Simulation summary

Calculations on the gas-phase DEA pathway of Fe(CO)2(NO) with Fe(CO)(NO)⁻ as the ionic fragment and CO as the neutral fragment with PBE0-D3(BJ)//ωB97X-D3(BJ) (remark: not checked against measurements) yield a reaction threshold energy from thermochemistry at 0 K of 0.12 eV.
Calculations on an ordered monolayer of the amine C18H39N (R-NH2 → RNH2*, R = octadecyl) on bare W(110) (4.04 molecules per nm², 2 per cell) with BEEF-vdW on rev-vdW-DF2 geometries (remark: this kind of calculation missed its lab check; such changes were mostly too negative) yield a WF shift vs. uncoated substrate of -2.70 eV.
Calculations on CH adlayer on the Si-terminated MoSi2(112) surface (tetragonal phase) (1.24 nm² cell) with rev-vdW-DF2 (remark: not checked against measurements; the surface itself rearranges; at best metastable in rev-vdW-DF2) yield a mean energy of formation per adsorbate from CH4(g) and H2(g) at 11.3 per nm² of 1.45 eV.
With r2SCAN+rVV10, we obtain for Ta(NMe2)5 adsorbed on amorphous HfO2 with 6.7 OH per nm² (coverage 0.84 per nm², intact) (remark: not checked against measurements; one small patch, and a learned potential made the glass; a bond of the surface opens) an adsorption energy E_ads (negative = exothermic) of -1.74 eV.
With ωB97M-V//PBE0-D3(BJ), we obtain for the gas-phase reaction PH2(tBu) → PH2 + tBu a bond dissociation enthalpy at 298 K of 277.8 kJ/mol, a reaction Gibbs free energy at 298 K and 1 bar of 223 kJ/mol, a reaction Gibbs free energy at 500 K and 1 bar of 186 kJ/mol and a reaction Gibbs free energy at 700 K and 1 bar of 150 kJ/mol.
With B2GP-PLYP-D3(BJ)//ωB97X-D3(BJ), we obtain for the electron-attachment-induced fragmentation of vapor-phase SiFI into SiF⁻ and neutral I (remark: not checked against measurements) a reaction threshold energy from thermochemistry at 0 K of 2.29 eV.
Calculations on CHCO(ads) → CHC(ads) + O(ads) on the Pt(111) surface with optB88-vdW//rev-vdW-DF2 (remark: the same calculation in rev-vdW-DF2 missed its lab check) yield an energy barrier for the surface reaction from the adsorbed initial state of 2.91 eV.
With RPBE//rev-vdW-DF2, we obtain for CHOH surface species on a RuAl(100) slab with aluminum termination (remark: the same calculation in rev-vdW-DF2 missed its lab check) a formation energy taking CH4(g), H2O(g) and H2(g) as reference states of 2.54 eV.